DFT results

We ran r²SCAN on La2IrAuC (P4/mmm) and found that its plasma frequency is 4.50 eV, its rms Fermi velocity is 6.46 ×10⁵ m/s, its resistivity times mean free path is 16.5 ×10⁻¹⁶ Ω m², its lowest plasma frequency is 4.29 eV, its highest plasma frequency is 4.88 eV and its resistivity times mean free path along best axis is 14.5 ×10⁻¹⁶ Ω m².